Calculated properties

Compound; Symmetry; Case; Method; Remark; Result
Hf3Zr3NbN7; Cm; Cl substituting for N (site 5 of 7), 1 in 21; LDA; doubtful: it includes the strain energy of another functional's geometry; substitution energy 5.12 eV
Ba3Hf2ZrO9; P-3m1, #164; neutral V(Ba) center (site 2 of 2), 45 atoms per supercell; PBEsol; -; "net spin moment of the cell 1.993 μB; largest spin moment on one atom 0.100 μB"
Ir4CuPd3; C222, #21; -; HSE06; -; "longitudinal speed of sound in a polycrystal 5.097 km/s; transverse speed of sound in a polycrystal 2.665 km/s; elastic Debye temperature 369.0 K"
ordered In0.5Ga0.25Al0.25P; Pc, #7; neutral In(P) center (next to 1 Al, 2 Ga and 1 In), 32 atoms per supercell; r2SCAN+D3(BJ)-ATM; doubtful: the moment doesn't fit the electron count, so bands are partly filled on this k-mesh; "net spin moment of the cell 1.333 μB; largest spin moment on one atom 0.158 μB"